{"formula": "BiI2O2Sb", "sg": "#99", "xc": "r2SCAN+rVV10", "effective electron mass m_n* in the direction of lowest mass [m0]": 0.20, "m*_e along the heaviest axis [m0]": 21.77, "electron DOS mass [m0]": 0.78, "interband spacing to the next-higher band at the electron band edge [eV]": 0.76, "minimum energy separation to the next conduction band for states near the CBM [eV]": 0.64, "minimum eigenvalue of the hole effective-mass tensor [m0]": 0.58}
{"formula": "AgCl6LuMg", "sg": "#149", "xc": "r2SCAN+rVV10", "effective electron mass m_n* in the direction of lowest mass [m0]": 0.42, "m*_e along the heaviest axis [m0]": 0.77, "electron DOS mass [m0]": 0.50, "interband spacing to the next-higher band at the electron band edge [eV]": 0.71, "minimum energy separation to the next conduction band for states near the CBM [eV]": 0.60, "minimum eigenvalue of the hole effective-mass tensor [m0]": 2.31}
{"formula": "PdS3SeZr2", "sg": "#6", "xc": "r²SCAN", "effective electron mass m_n* in the direction of lowest mass [m0]": 0.35, "m*_e along the heaviest axis [m0]": 1.20, "electron DOS mass [m0]": 0.53, "interband spacing to the next-higher band at the electron band edge [eV]": 0.52, "minimum energy separation to the next conduction band for states near the CBM [eV]": 0.43, "minimum eigenvalue of the hole effective-mass tensor [m0]": 0.40}
{"formula": "CsTe2Y", "sg": "#166", "xc": "r2SCAN+rVV10", "effective electron mass m_n* in the direction of lowest mass [m0]": 0.42, "m*_e along the heaviest axis [m0]": 0.61, "electron DOS mass [m0]": 1.22, "interband spacing to the next-higher band at the electron band edge [eV]": 1.95, "minimum energy separation to the next conduction band for states near the CBM [eV]": 1.84, "minimum eigenvalue of the hole effective-mass tensor [m0]": 0.39}
{"formula": "TlInCl2", "sg": "C2/m", "xc": "r²SCAN", "effective electron mass m_n* in the direction of lowest mass [m0]": 0.26, "m*_e along the heaviest axis [m0]": 0.38, "electron DOS mass [m0]": 0.66, "interband spacing to the next-higher band at the electron band edge [eV]": 1.16, "minimum energy separation to the next conduction band for states near the CBM [eV]": 0.87, "minimum eigenvalue of the hole effective-mass tensor [m0]": 0.26}
{"formula": "Ba3Cd4Mn2Sb6", "sg": "#12", "xc": "r2SCAN+rVV10", "effective electron mass m_n* in the direction of lowest mass [m0]": 0.30, "m*_e along the heaviest axis [m0]": 1.60, "electron DOS mass [m0]": 0.96, "interband spacing to the next-higher band at the electron band edge [eV]": 0.04, "minimum energy separation to the next conduction band for states near the CBM [eV]": 0.03, "splitting between the spin-up and spin-down conduction band minima [eV]": 0.00}
{"formula": "AlAs2In3Te3", "sg": "#8", "xc": "a calculation of effective masses (r2SCAN on HSE06's structure, without spin-orbit coupling)", "effective electron mass m_n* in the direction of lowest mass [m0]": 0.09, "m*_e along the heaviest axis [m0]": 0.12, "electron DOS mass [m0]": 0.10, "interband spacing to the next-higher band at the electron band edge [eV]": 1.21, "minimum energy separation to the next conduction band for states near the CBM [eV]": 1.09, "average effective mass of holes [m0]": 0.65}
{"formula": "AsBr2Hg2Rb", "sg": "#115", "xc": "r²SCAN", "effective electron mass m_n* in the direction of lowest mass [m0]": 0.11, "m*_e along the heaviest axis [m0]": 0.27, "electron DOS mass [m0]": 0.14, "interband spacing to the next-higher band at the electron band edge [eV]": 2.28, "minimum energy separation to the next conduction band for states near the CBM [eV]": 2.18, "splitting between the spin-up and spin-down conduction band minima [eV]": 0.00}
{"formula": "RbSbSn", "sg": "#186", "xc": "r²SCAN", "effective electron mass m_n* in the direction of lowest mass [m0]": 0.11, "m*_e along the heaviest axis [m0]": 0.16, "electron DOS mass [m0]": 0.115, "interband spacing to the next-higher band at the electron band edge [eV]": 0.53, "minimum eigenvalue of the hole effective-mass tensor [m0]": 0.146, "maximum eigenvalue of the hole effective-mass tensor [m0]": 0.883}
{"formula": "Cs2GeI4", "sg": "#63", "xc": "PBE", "effective electron mass m_n* in the direction of lowest mass [m0]": 0.07, "electron DOS mass [m0]": 1.05, "interband spacing to the next-higher band at the electron band edge [eV]": 0.29, "minimum energy separation to the next conduction band for states near the CBM [eV]": 0.16, "minimum eigenvalue of the hole effective-mass tensor [m0]": 0.16, "density of states effective mass of holes m_dh [m0]": 2.00}
{"formula": "Ca2BiO2Br3", "sg": "Cmcm", "xc": "PBE+D3", "effective electron mass m_n* in the direction of lowest mass [m0]": 0.43, "electron DOS mass [m0]": 1.37, "interband spacing to the next-higher band at the electron band edge [eV]": 1.42, "minimum energy separation to the next conduction band for states near the CBM [eV]": 1.25, "minimum eigenvalue of the hole effective-mass tensor [m0]": 1.14, "density of states effective mass of holes m_dh [m0]": 5.37}
{"formula": "ClI3Zr2", "sg": "#8", "xc": "r²SCAN", "effective electron mass m_n* in the direction of lowest mass [m0]": 0.45, "electron DOS mass [m0]": 4.86, "interband spacing to the next-higher band at the electron band edge [eV]": 0.95, "minimum energy separation to the next conduction band for states near the CBM [eV]": 0.66, "minimum eigenvalue of the hole effective-mass tensor [m0]": 1.01, "maximum eigenvalue of the hole effective-mass tensor [m0]": 1.75}
{"formula": "FeIn3O6", "sg": "#206", "xc": "r2SCAN+U", "effective electron mass m_n* in the direction of lowest mass [m0]": 0.27, "m*_e along the heaviest axis [m0]": 0.27, "electron DOS mass [m0]": 0.27, "interband spacing to the next-higher band at the electron band edge [eV]": 0.62, "minimum energy separation to the next conduction band for states near the CBM [eV]": 0.53, "splitting between the spin-up and spin-down conduction band minima [eV]": 0.00}
{"formula": "Ba3Pb5S8", "sg": "#160", "xc": "r²SCAN", "effective electron mass m_n* in the direction of lowest mass [m0]": 0.40, "m*_e along the heaviest axis [m0]": 0.41, "electron DOS mass [m0]": 0.36, "interband spacing to the next-higher band at the electron band edge [eV]": 0.20, "minimum energy separation to the next conduction band for states near the CBM [eV]": 0.15, "splitting between the spin-up and spin-down conduction band minima [eV]": 0.00}
{"formula": "NaMgZn3P3", "sg": "R3m", "xc": "PBEsol", "effective electron mass m_n* in the direction of lowest mass [m0]": 0.34, "m*_e along the heaviest axis [m0]": 0.46, "electron DOS mass [m0]": 0.82, "interband spacing to the next-higher band at the electron band edge [eV]": 0.35, "minimum energy separation to the next conduction band for states near the CBM [eV]": 0.16, "minimum eigenvalue of the hole effective-mass tensor [m0]": 0.40}
{"formula": "GaAlTeO6", "sg": "P312", "xc": "PBE", "effective electron mass m_n* in the direction of lowest mass [m0]": 0.252, "m*_e along the heaviest axis [m0]": 0.252, "electron DOS mass [m0]": 0.245, "interband spacing to the next-higher band at the electron band edge [eV]": 4.76, "minimum eigenvalue of the hole effective-mass tensor [m0]": 1.30, "maximum eigenvalue of the hole effective-mass tensor [m0]": 13.69}